Computed values

We ran r²SCAN on La3Co2Si3 [P2_1/m] and found that its elastic tensor component C44 is 24.3 GPa, its elastic tensor component C55 is 19.4 GPa, its elastic tensor component C66 is 45.5 GPa, its elastic tensor component C15 is 2.5 GPa, its elastic tensor component C25 is 0.5 GPa and its elastic tensor component C35 is 3.8 GPa. We ran r2SCAN+U+rVV10 on InTiSnCl6 [C2] and found that its saturation magnetisation μ_0M_s is 0.046 T. When CsMgZn3As2P [Pmm2] is calculated with r²SCAN, the calculated band gap E_g is 0.5 eV. When Nb5Cr4Al [P4/mmm] is calculated with r²SCAN, the average Nb Bader charge is 0.31 e, the average Cr Bader charge is -0.33 e and the average Al Bader charge is -0.20 e. When Fe4Ir3Pd [Pmmm] is calculated with r²SCAN, the DOS at E_F with SOC is 0.48 per eV per atom. We ran r2SCAN+rVV10 on K2NpSbSe4 [P2/m] and found that its saturation magnetisation μ_0M_s is 0.20 T. When Mn3Pa2O8 [C2/m] is calculated with r2SCAN+U, the formation energy from the elements is -3.0 eV/atom. When Pb2UCl8 [C2/m] is calculated with r2SCAN+rVV10, the shortest U–Cl bond length is 2.55 Å and the shortest Pb–Cl bond length is 2.76 Å. We ran r2SCAN+U on LuMnO3 [P63cm] and found that its ⟨V_Bader⟩(Lu) is 11.4 Å³, its ⟨V_Bader⟩(Mn) is 9.1 Å³ and its ⟨V_Bader⟩(O) is 13.1 Å³. We ran r²SCAN on La3NiPd2Sn3 [P-62m] and found that its number of electrons in occupied 5d states per La atom is 2.2, its band center ε_5d − E_F of occupied La states is -2.55 eV, its number of electrons in occupied 4f states per La atom is 0.2, its band center ε_4f − E_F of occupied La states is -2.03 eV, its number of electrons in occupied 3d states per Ni atom is 8.9 and its band center ε_3d − E_F of occupied Ni states is -1.97 eV. We ran r²SCAN on CaCu2Ga3 [P6/mmm] and found that its Ca-site V_zz is 1.71 ×10²¹ V/m², its calcium electric field gradient (EFG) asymmetry parameter is 0.00, its magnitude of the Ca quadrupole coupling constant is 1.69 MHz, its max. NQR freq. (Ca) is 0.361 MHz, its Cu-site V_zz is -0.33 ×10²¹ V/m² and its copper electric field gradient (EFG) asymmetry parameter is 0.00. We ran r2SCAN+rVV10 on Rb3Nb2AsSe11 [Cc] and found that its shortest Nb–Se bond length is 2.35 Å, its smallest selenium–selenium separation d_min is 2.35 Å, its shortest As–Se bond length is 2.39 Å and its shortest Rb–Se bond length is 3.34 Å.